First-principles data

aqueous equilibrium [WO3(OH)]⁻ + H3PO4 + H2O ⇌ [WO2(HPO4)(OH)(H2O)2]⁻, ligand, in any protonation state: phosphate by r²SCAN-D4/SMD//B3LYP-D4 with no outer waters (remark: not checked against measurements, and ωB97M-V/SMD's mean absolute error on binding constants is 8.1 log units) → log10 of the equilibrium constant at 25 °C 5.2
reaction of [Ti(OH)4(H2O)2] with HSO4⁻ and H⁺ in water to give [TiO(SO4)(H2O)4] and H2O, ligand, in any protonation state: sulfate by ωB97M-V/SMD//B3LYP-D4 with no outer waters and a literature proton hydration energy (remark: not checked against measurements, and ωB97M-V/SMD's mean absolute error on binding constants is 8.1 log units) → log10 of the equilibrium constant at 25 °C 6.4, standard Gibbs energy of reaction at 25 °C -36.5 kJ/mol
complexation of aqueous [Zr(OH)4(H2O)2] by C2H4O2 to form [Zr(C2H3O2)(OH)3(H2O)2] with loss of H2O, ligand, in any protonation state: acetate by ωB97M-V/SMD//B3LYP-D4 with no outer waters (remark: not checked against measurements, and ωB97M-V/SMD's mean absolute error on binding constants is 8.1 log units) → log10 of the equilibrium constant at 25 °C 4.7, standard Gibbs energy of reaction at 25 °C -27.1 kJ/mol
the aqueous equilibrium [AsO2(OH)2]⁻ + H4SiO4 ⇌ [AsO2(H3SiO4)(OH)]⁻ + H2O, ligand, in any protonation state: silicate by ωB97M-V/SMD//B3LYP-D4 with no outer waters (remark: not checked against measurements, and ωB97M-V/SMD's mean absolute error on binding constants is 8.1 log units) → log10 of the equilibrium constant at 25 °C -0.4, standard Gibbs energy of reaction at 25 °C 2.5 kJ/mol